Compound; Symmetry; Theory; Remark; Mixing energy relative to Ba2H3NSe6 and Sr2H3NSe6 in the P-62m structure [meV/atom]
Ba3SrH6N2Se12; P-6; PBE+D3(BJ); doubtful: it includes the strain energy of another functional's geometry; 2.052
BaSr3H6N2Se12; P-6; PET-MAD-S 1.6+D3(BJ) (machine-learned potential); doubtful: the cell and its end members may not have kept one structure; 2.033